When the (0001) surface plane of Zr₆Ta₅C₁₀O₂ in P3̄m1 is calculated with r2SCAN meta-GGA, the vacuum work function is 4.98 eV.
When the (210) surface of Ru2AlSi in Fm-3m is calculated with r2SCAN meta-GGA, the vacuum work function is 4.33 eV.
We ran r2SCAN meta-GGA on the (001) surface plane of CaLuSi₂ in Pmmn and found that its vacuum work function is 1.96 eV.
When the (114) surface plane of FePt₂Zn in I4/mmm is calculated with r2SCAN meta-GGA, the vacuum work function is 4.61 eV.
We ran r2SCAN meta-GGA on the (112) surface plane of TiV₂Tc₂ in P4/mmm and found that its vacuum work function is 4.18 eV.
We ran r2SCAN+rVV10 on the (201̄) surface plane of Ag₂Te₂Se in R3̄m and found that its vacuum work function is 5.30 eV.
When the (100) surface plane of KIn₄ in I4/mmm is calculated with r2SCAN meta-GGA, the vacuum work function is 3.52 eV.
When the (100) surface plane of Fe₃Ni in Cmmm is calculated with r2SCAN meta-GGA, the vacuum work function is 4.13 eV.
We ran DFT (PBEsol) on the (301) surface of VPt8 in I4/mmm and found that its vacuum work function is 5.59 eV.
We ran r2SCAN meta-GGA on the (10-12) surface of Pd3Ga2Sn4 in P-3m1 and found that its vacuum work function is 4.40 eV.
When the (061) surface plane of Hf₂Cu₂Ga₃ in Cmcm is calculated with r2SCAN meta-GGA, the vacuum work function is 4.29 eV.
When the (101̄0) surface plane of SrNi₂In₃ in P6/mmm (NSP calculation) is calculated with r2SCAN meta-GGA, the vacuum work function is 3.96 eV.